monoclinic Li$_{2}$GaAlO$_{4}$ (C2/m), (010)-oriented surface, 5.7 Å film by MACE-MPA-0 (machine-learned potential) => surface energy 1.54 J/m²
L12 Fe$_{3}$Ge, (111)-oriented surface, 4.2 Å film by r2SCAN (remark: doubtful: it includes the strain energy of another functional's geometry) => surface energy 1.73 J/m²
rhombohedral InAlPAs (R3m), (11-20)-oriented surface, 8.2 Å film by PBEsol (remark: doubtful: it includes the strain energy of another functional's geometry) => surface energy 0.64 J/m²
InI (Cmcm), (100) surface, 7.1 Å film by LDA (remark: doubtful: it includes the strain energy of another functional's geometry) => surface energy 0.26 J/m²